hydroxylated (001) face of monoclinic-phase HfO2 bearing 7.6 bridging OH groups per square nanometer, Hf atom (in C4H13HfN2O; bonded to 2 N and O, and to 3 O of the surface) of the adsorbed product of the step O-Hf(NMe2)3* + H2O → O-Hf(NMe2)2(OH)* + HNMe2 (earlier: Hf(NMe2)4 binds at O-H and loses NMe2 as HNMe2), θ = 0.95 nm⁻²
functional: HSE06 ΔSCF on r²SCAN+rVV10 geometries
remark: its lab check passed, but had no case like this; the product may have lower forms; less sure for a transition metal in a compound
Hf 4f7/2 core-level shift with respect to the substrate line: -0.60 eV